## monoclinic YLuSi2O7 in C2, No. 5
r2SCAN meta-GGA results
mass density: 5.106 g/cm^3
mean nearest-neighbour (NN) spacing: 1.735 Å
length of lattice vector a: 6.824 Å
lattice constant b: 8.901 Å
c lattice constant: 4.728 Å
interaxial angle β in the conventional cell: 101.9 degrees

## Sb2SeSTe in Cc
r2SCAN meta-GGA results
mass density: 4.760 g/cm^3
mean nearest-neighbour (NN) spacing: 2.587 Å
length of lattice vector a: 6.981 Å
lattice constant b: 13.35 Å
c lattice constant: 7.998 Å
interaxial angle β in the conventional cell: 115.5 degrees

## rhombohedral In7As4Sb3 in R3m, No. 160
r2SCAN meta-GGA results
mass density: 5.558 g/cm^3
mean nearest-neighbour (NN) spacing: 2.693 Å
length of lattice vector a: 4.459 Å
c lattice constant: 76.44 Å
average nearest-neighbor distance at the 4-coordinate In site: 2.732 Å

## hexagonal ordered Si0.5Ge0.5 in P6_3mc, No. 186
HSE06 hybrid DFT results
mass density: 3.913 g/cm^3
mean nearest-neighbour (NN) spacing: 2.402 Å
length of lattice vector a: 3.921 Å
c lattice constant: 25.67 Å
average nearest-neighbor distance at the 4-coordinate Ge site: 2.403 Å

## Ta4Nb3 in I4/mmm
DFT (PBEsol) results
mass density: 13.52 g/cm^3
mean nearest-neighbour (NN) spacing: 2.835 Å
length of lattice vector a: 3.277 Å
c lattice constant: 22.93 Å
average nearest-neighbor distance at the 8-coordinate Nb site: 2.836 Å

## tetragonal MgAu5As in P4/mmm, No. 123
r2SCAN meta-GGA results
mass density: 13.84 g/cm^3
mean nearest-neighbour (NN) spacing: 2.779 Å
length of lattice vector a: 4.136 Å
c lattice constant: 7.602 Å
average distance from the Au site to its first coordination shell: 2.927 Å

## HfTiNS in P-3m1
r2SCAN meta-GGA results
mass density: 8.489 g/cm^3
mean nearest-neighbour (NN) spacing: 2.286 Å
length of lattice vector a: 3.282 Å
c lattice constant: 11.43 Å
average nearest-neighbor distance at the 6-coordinate N site: 2.190 Å

## orthorhombic InB4Sb5 in Imm2, No. 44
r2SCAN meta-GGA results
mass density: 6.124 g/cm^3
mean nearest-neighbour (NN) spacing: 2.340 Å
length of lattice vector a: 3.832 Å
lattice constant b: 19.64 Å
c lattice constant: 5.525 Å
average nearest-neighbor distance at the 4-coordinate B site: 2.314 Å

## hexagonal HfMoS2Te2 in P-6m2, No. 187
r²SCAN+rVV10 results
mass density: 6.903 g/cm^3
mean nearest-neighbour (NN) spacing: 2.642 Å
length of lattice vector a: 3.530 Å
c lattice constant: 13.24 Å
average nearest-neighbor distance at the 6-coordinate Hf site: 2.564 Å

## CoAu5 in Cmmm
r2SCAN meta-GGA results
remark: not the ground state
mass density: 17.25 g/cm^3
mean nearest-neighbour (NN) spacing: 2.799 Å
length of lattice vector a: 3.874 Å
lattice constant b: 12.47 Å
c lattice constant: 4.159 Å
average nearest-neighbor distance at the 12-coordinate Au site: 2.881 Å

## monoclinic BiSbSSe2 in C2/m, No. 12
r²SCAN+D3(BJ) results
mass density: 6.379 g/cm^3
mean nearest-neighbour (NN) spacing: 2.748 Å
length of lattice vector a: 19.28 Å
lattice constant b: 4.046 Å
c lattice constant: 7.004 Å
interaxial angle β in the conventional cell: 97.04 degrees

## MoNb2CN2 in I4/mmm
r2SCAN meta-GGA results
mass density: 8.289 g/cm^3
mean nearest-neighbour (NN) spacing: 2.139 Å
length of lattice vector a: 3.106 Å
c lattice constant: 13.36 Å
average nearest-neighbor distance at the 6-coordinate Mo site: 2.214 Å